Simulation summary

According to r2SCAN+U, Li2MnF5 (space group C2/c) (remark: without LO-TO splitting) has an ω_max(Γ) of 603 cm^-1.

At the r2SCAN+rVV10 level, GeSiTe3 (space group No. 162) shows a vibrational free energy F_vib at T = 50 K of 25 meV/atom, a vibrational free energy F_vib at T = 100 K of 19 meV/atom, a vibrational free energy F_vib at T = 200 K of -8 meV/atom, a vibrational free energy F_vib at T = 298 K of -45 meV/atom, a vibrational free energy F_vib at T = 600 K of -203 meV/atom and a vibrational free energy F_vib at T = 1000 K of -472 meV/atom.